Calculated properties

HSE06-D3(BJ)//r²SCAN+rVV10 gives the reaction Zr-O-H* + InMe3 → Zr-O-InMe2* + CH4 (next cycle's ligand exchange; following O-H* + ZrCl4 → O-ZrCl3* + HCl and then O-ZrCl3* + H2O → O-ZrCl2(OH)* + HCl and then O-ZrCl2(OH)* + H2O → O-ZrCl(OH)2* + HCl and then O-ZrCl(OH)2* + H2O → O-Zr(OH)3* + HCl; the grafted Zr is bonded to one O and one OH of the surface) on low-cristobalite SiO2(101) carrying 4.9 single (Q³) SiOH groups per 100 Å² (calculated in a cell of 1.63 square nanometers) a theoretical thin-slab Eg including surface states prior to reaction of 7.47 eV, a highest occupied orbital energy E_HOMO of the unreacted slab (vacuum level at zero) of -8.60 eV, a slab LUMO energy relative to vacuum before the reaction step of -1.13 eV and a theoretical thin-slab band gap including surface states at the transition state of 5.25 eV.